## tetragonal YPd4In3 (P4/mmm, #123)
r2SCAN results
formation enthalpy: -0.70 eV per atom

## tetragonal Fe6RhPt (P4/mmm, #123)
r2SCAN results
CIELAB lightness L*: 80
a* coordinate in CIELAB color space: 2
color parameter b*: 5
CIELAB chroma: 5

## tetragonal Ba2ZnN2 (I4/mmm, #139)
HSE06 results
calculated direct band gap: 1.34 eV
calculated band gap including spin-orbit coupling: 1.22 eV

## orthorhombic Hf2Ni3As3 (Pnma, #62)
r2SCAN results
distance between the nearest nickel and arsenic atoms: 2.29 Å
distance between the nearest hafnium and arsenic atoms: 2.67 Å

## cubic La4Ge3 (I-43d, #220)
r2SCAN results
interband contribution to ε2 at 3 eV: 14
interband contribution to ε2 at 5 eV: 9.0

## hexagonal MnAu5 (P-62m, #189)
r2SCAN results
abs(m_spin) on Mn (SOC): 4.35 Bohr magnetons

## Pd3CuGa (Cmcm)
r2SCAN results
EFG tensor eigenvalue Vzz for Cu: -1.09 ×10²¹ V/m²
Cu quadrupolar asymmetry parameter ηQ: 0.01
absolute value of the nuclear quadrupole coupling constant of copper: 5.82 MHz
highest Cu NQR frequency: 2.91 MHz
EFG tensor eigenvalue Vzz for Ga: -0.67 ×10²¹ V/m²
Ga quadrupolar asymmetry parameter ηQ: 0.08

## monoclinic Ba2GaGeN (P2_1/m, #11)
GW (G₀W₀@HSE06) results
calculated bandgap: 0.59 eV